Simulation summary

PBEsol ΔSCF on r2SCAN+rVV10 geometries predicts that a surface Pt atom (bonded to 9 Pt, and to C of the adsorbate; 0.2 Å above the adsorbate-free surface's top heavy atom) beside reacted SiMe3(NHSiMe3) (split into C5H16NSi2 (on Pt) and CH3 (on Pt)) on bare Pt(111) (coverage 0.94 per nm²) (remark: its lab check passed, but had no case like this; other products may be lower) has a core-level Pt 4f7/2 binding energy (from the Fermi level, calibrated to one measured line) of 71.39 eV and a core-level Pt 4f7/2 binding-energy shift (relative to the substrate's own line) of 0.32 eV.